Calculations on solid Ru(thd)3 (molecular crystal, space group C2/c, 4 formula units per primitive cell, hypothetical packing copied from the Sc analogue, an ordered model of a disordered crystal) with rev-vdW-DF2 yield an average Ru–O bond length of 2.001 Å, a shortest intermolecular carbon–hydrogen contact distance of 2.68 Å, a minimum intermolecular H–H distance of 2.17 Å, a minimum intermolecular C–C distance of 3.41 Å and a shortest intermolecular ruthenium–carbon contact distance of 4.36 Å.